When the neutral point defect Va<sub>Rh</sub> (6-fold site) in MnRh<sub>5</sub>Se<sub>8</sub> [I-4m2, No. 119] (pure-element reservoirs, 28-atom supercell) is calculated with PBEsol, the defect formation energy is 1.6 eV.
When the neutral point defect Va<sub>As</sub> in cubic AlAs (arsenic-rich, 54 atoms/cell) is calculated with PET-OMat-S (machine-learned potential), the defect formation energy is 3.8 eV.
When a neutral S vacancy in Tl6SBr4 [P4/mnc] (44-atom cell, from the pure elements) is calculated with PBEsol, the defect formation energy is 2.3 eV.
When the neutral point defect Va<sub>Se</sub> (site 6 of 8) in Hf<sub>2</sub>Se<sub>8</sub>TiZr [P1, No. 1] (pure-element reservoirs, 24-atom supercell) is calculated with vdW-DF2 (remark: doubtful: it includes the strain energy of another functional's geometry), the defect formation energy is 2.7 eV.